Computed values

SnC3O8 (space group C2) / GGA-PBE (remark: doubtful: it includes the strain energy of another functional's geometry) / formation energy per atom -0.94 eV per atom
CaTbFe (space group Pnma) / GGA-PBE / formation energy per atom 0.09 eV per atom
triclinic Fe₂SrP₄O₁₄ (space group #2), FM state / SCAN (remark: doubtful: it includes the strain energy of another functional's geometry) / formation energy per atom -2.47 eV per atom
rhombohedral GeInSbTe₄ (space group #160) / rVV10 / formation energy per atom -0.04 eV per atom